[r2SCAN+SOC] Ba2Sb (#139) (remark: doubtful): mean density of states in a window of roughly ±0.4 eV centred on E_F = 0.493 states/eV per atom
[r2SCAN-L] SnAu2InSb2 (#115): atomic volume = 26.3 Å³ per atom
[AM05] YZrTe (P4/nmm): computed band-gap energy = 0.00 eV
[MS2] Ba6Se3Te2S (#12) (remark: doubtful): electron effective mass = 0.42 mₑ